According to optB88-vdW//rev-vdW-DF2, the bond-breaking step CHCHCHCHCHCCHCH* → CHCHCHCHCCHCH* + CH* on η2-CuAl(001) (b < c < a) terminated in Al/Cu (remark: not checked against measurements) has an energy change of the surface reaction, each species adsorbed on its own of 0.40 eV.
At the PBEsol on HSE06 geometries level, the N_{O}–V_{O} complex in zircon-type ZrSiO4 (charge +2, spin 1/2, about Cs symmetry, nucleus: Zr with 6 O at 2.01 to 2.22 Å and 1 N at 2.28 Å, 2.28 Å from the atom with the most spin) shows a ⁹¹Zr quadrupole coupling constant CQ of -58.6 MHz and a spin density integrated over the atom's Voronoi cell of -0.014 electrons.
According to r2SCAN+rVV10//rev-vdW-DF2, SiH3CH3 on Si-terminated CoSi2(111) with 3.4 acac nm⁻² preadsorbed (1.49 nm² cell, acac: acetylacetonate) (remark: the same calculation in rev-vdW-DF2 missed its lab check on clean surfaces; the surface itself rearranges; the layer has a lower arrangement that the search missed; the clean surface's cell may differ in width) has a change in adsorption energy relative to the clean surface (positive = weaker binding) of -0.69 eV.
At the optB88-vdW//rev-vdW-DF2 level, Si3H8(ads) → SiH3SiH2SiH2(ads) + H(ads) on Si-terminated PtSi(011), axes b < a < c, at an F precoverage of 5.1 nm⁻² (slab area 1.58 × 10⁻¹⁴ cm² per cell) (remark: not checked against measurements; it may split as it lands) shows an energy change of the surface reaction, each species adsorbed on its own of 0.13 eV.
At the r2SCAN meta-GGA level, the B_{Ge}–Li_{i} complex in diamond-cubic germanium [No. 227] (at the measured lattice, charge 0, atom: Ge with 1 B at 2.19 Å, 3 Ge at 2.47 to 2.54 Å and 1 Li at 2.64 Å, 2.2 Å from the defect) shows a QTAIM atomic charge of Ge in the ground state of 0.03 e and a Bader charge difference Δq of Ge (defective minus pristine crystal) of 0.03 e.
At the DFT (PBEsol) level, Nb6/Al(111) (adsorption only, no surface reaction) (remark: the same calculation in r2SCAN+rVV10 missed its lab check; a larger cell may hold a lower, longer shape; rests on an intact structure that is metastable against reacting with the surface) shows a relative energy of the upright or heaped isomer with respect to the flat-lying isomer of 0.24 eV.
According to r2SCAN+rVV10, Hf0.75Zr0.25O2 (polar orthorhombic Pca2₁) doped with La on 6.25% of the cation sublattice and charge-balanced by vacancies on 1.56% of O sites (all stresses relaxed to zero, one SQS model Hf23Zr7La2O63, homogeneous (not domain-wall) switching with polar and spacer layers swapped) has a mean anion shift relative to the cation sublattice of 0.515 angstrom and a path-averaged dynamical charge of the anion of -1.94 e.
According to ωB97M-V/SMD//B3LYP-D4, the aqueous MoO2(OH)-OMoO2OH + OH⁻ reaction (Mo–O cleavage, MoO3 cluster model) (1 M etchant, +2 explicit H2O, hydrolytic cleavage) (remark: this method missed its lab check; includes the metal's uptake of water; the metal may hold too few waters; forms with a further bridge, which can be much lower, were left out) has an electronic energy ΔE of the prereaction complex referenced to the free reactants of -184.9 kJ mol⁻¹, a relative electronic energy of the Mo–O cleavage transition state (separated reactants as zero) of -149.0 kJ mol⁻¹ and an electronic energy of the product complex relative to the isolated reactants of -155.2 kJ mol⁻¹.
According to PBEsol on r2SCAN+rVV10 geometries, a freestanding ZrO2 membrane with (-111) faces and 6 cation layers, derived from the monoclinic P21/c polymorph (bare, defects per 44 Å²: 2 Sm on Zr and 1 V_O, dopant position: cation layer 2 (surface = 1)) (remark: the same calculation in r2SCAN+rVV10 missed its lab check; includes a move of the O vacancy to the surface) has a segregation energy relative to the film centre, negative if favourable of -0.506 eV per Sm.
According to r2SCAN+rVV10 on rescaled rev-vdW-DF2 geometries, subsurface H interstitial at the Al-terminated Al3Ti(110) surface (1.4 H atoms/nm², lowest-energy site 2.15–5 Å below the surface) (remark: the same calculation in rev-vdW-DF2 missed its lab check on pure metals) has a reaction energy ΔE for 1/2 H2(g) → absorbed H (ΔE < 0 exothermic) of 0.08 eV and an E_rel with respect to H_ads of 0.25 eV.
At the RPBE//r2SCAN+rVV10 level, the reaction N-InMe2* + N2H4 → N-InMe(NHNH2)* + CH4 (co-reactant's ligand exchange; following N-H* + InMe3 → N-InMe2* + CH4; the grafted In is bonded to one N and two NH2 of the surface) on β-Si3N4(0001) surface with 6.0 NH2/nm² and 6.0 NH/nm² (simulation box cross-sectional area: 1.50 nm2) (remark: r2SCAN+rVV10 missed its lab check on barriers) shows a ΔE‡ relative to separated reactants of 1.30 eV and an Ea,rev (from adsorbed products) of 1.67 eV.
According to LAK on r2SCAN geometries, an O atom (bonded to 1 In and 3 Ga at 1.87 to 2.44 Å) in amorphous oxide of In and Ga in the atomic ratio 2:1 (quenched, defect-free, sample ID 7) (remark: such values missed their lab check; a learned potential made the glass) has a ¹⁷O quadrupolar coupling constant C_Q of 2.29 MHz.
According to LAK with a full core hole on r2SCAN geometries, an O atom (neighbours In at 2.16 Å (which has 5 O), In at 2.17 Å (5 O), In at 2.21 Å (5 O), In at 2.22 Å (6 O)) in amorphous In2O3 (defect-free, quenched sample 6, 1 eV broadening, energy scale calibrated to ZnO's measured peak) (remark: not checked against measurements; a learned potential made the glass) has a cross section at the 1st of 4 maxima in the O K-edge NEXAFS spectrum of 1.23 Mb, an O K-edge absorption cross section at the 2nd of 4 peaks of 0.75 Mb, a peak absorption cross section σ_peak at the oxygen K edge (3rd peak out of 4) of 0.61 Mb and an O K-edge absorption cross section at the 4th of 4 peaks of 0.34 Mb.
According to HSE06 hybrid DFT, Mo on Pb's site in rock-salt PbSe [Fm-3m] (remark: a further charge may be stable; this method missed its lab check) has a most positive stable charge state of 1 e and a lowest stable charge state of 0.00 e.
At the ωB97M-V//r2SCAN+rVV10 level, the reaction Ga* + 3 F* + 3 Zn(C2H5)2(g) → Ga(C2H5)3(g) + 3 ZnF(C2H5)(g) at the added Ga atom (originally bonded to 6 F) on GaF3(01-12) surface with one added formula unit of GaF3 (periodic surface cell, 2.01 nm² in area) (remark: r2SCAN+rVV10 missed its lab check on which materials etch) shows a net reaction energy per atom removed of 2.01 eV.
According to r2SCAN+rVV10, Mn_{i} in tetragonal MgZnSe2 [No. 115] (atomically ordered alloy) has a nearest-neighbour Mn–Se distance, charge state +2 of 2.48 angstrom, a nearest-neighbour Mn–Se distance, charge state +1 of 2.44 angstrom and a nearest-neighbour Mn–Se distance, charge state 0 of 2.37 angstrom.
At the r2SCAN+rVV10 level, the band of the Hf-Cl stretch of Cl bonded to Hf (the higher in wavenumber of 2 such; one mode per cell) at the reacting site after the step O-HfCl3* + MeOH → O-HfCl2(OMe)* + HCl (earlier: HfCl4 binds at O-H and loses Cl as HCl) on (101) surface of α-cristobalite SiO2 with 4.9 Q³ silanols/nm² (computational cell 1.6 nm² in area) (remark: not checked against measurements; the product may have lower forms; less sure, as it couples to atoms that were held) shows an absolute IR intensity A per cell (E-field perpendicular to the surface) of 32 km/mol.
According to rev-vdW-DF2, dissociation of adsorbed SiI4 into SiI3* and I* on Si-terminated Mo5Si3(110) (remark: the barrier may be too low, as DFT didn't follow the whole path; it probably has a faster way to split) has a Si-I bond length in the transition state (breaking bond) of 3.23 angstrom, a ν_imag of the transition state (magnitude, slab frozen) of 26 1/cm, a net Bader charge of the adsorbate at the transition state of -0.72 e and a ZPE difference between transition state and initial state of -0.02 eV.
According to rev-vdW-DF2, the reaction cyclo[CH2CH2CHCHCH]* → CpH* + H* on Mo/Si-terminated tetragonal MoSi2(110) (remark: this method missed its lab check) has an ETS − EIS, with the adsorbed reactant as initial state of 0.44 eV.
At the RPBE//r2SCAN+rVV10 level, the reaction O-H* + Zr(MeCp)2Me(OMe) → O-Zr(MeCp)2(OMe)* + CH4 (first ligand exchange) on hydroxylated α-Al2O3(0001), with 15.3 bridging OH per nm² (1.37 nm² cell) (remark: not checked against measurements) shows a reactant adsorption energy (negative if bound) of 0.48 eV, a ΔE_rxn (separated reactants → separated products) of 0.30 eV, an energy change on going from infinitely separated reactants to surface-bound products, before any desorb of 0.37 eV and a gaseous product desorption energy of -0.07 eV.
At the ωB97M-V//r2SCAN+rVV10 level, the reaction Al(NMe2)3* → Al vacancy + Al(NMe2)3(g) at a top Al atom (originally bonded to 5 F) on α-phase AlF3(11-20) (periodic surface cell, 1.39 nm² in area) (remark: not checked against measurements; a state may be metastable) shows a desorption energy (E_des) of the etch product of 3.46 eV.
According to r2SCAN meta-GGA, a Zn atom (bonded to 4 O; 3.72 Å from the defect) at interstitial H (charge -1; as a hydroxyl; nearest metals Zn at 2.4 Å, In at 2.8 Å, In at 2.9 Å, In at 3.0 Å and In at 3.1 Å) in amorphous oxide of In and Zn in the atomic ratio 2:1 (remark: such values missed their lab check; a learned potential made the glass; metals trap two of the electrons, and in HSE06 such forms are almost never as stable as charge +1) has a C_Q(⁶⁷Zn) of 16.5 MHz and an asymmetry parameter of the nuclear quadrupole interaction of 0.68.
At the HISS + one-dimensional multiphonon theory with HSE06 coupling level, the Al_{Hf}–V_{O} complex in m-hafnium dioxide (3-coordinate O site, mean O–Hf bond length 2.08 Å, spin-only moments 1 μB (charge 0) and 0 μB (charge -1), charge -1 in a higher-lying local minimum) (remark: such values missed their lab check badly, and real capture can be far faster) shows an electron-capture cross section of the 0 charge state at 300 K, direct multiphonon process of 5.4e-15 cm².
At the r2SCAN+rVV10 + spin-orbit coupling level, Si_ad on free-standing ML WSi2N4 (remark: such values missed their lab check) shows an ε(+1/0) − Ev of 0.10 eV, a donor ionization energy (+1/0) of 2.12 eV, a (+1/0) charge transition level relative to the vacuum level of -5.11 eV, an acceptor ionization energy (0/-1) of 1.86 eV, an Ec − ε(0/-1) of 0.37 eV and a (0/-1) charge transition level relative to the vacuum level of -3.36 eV.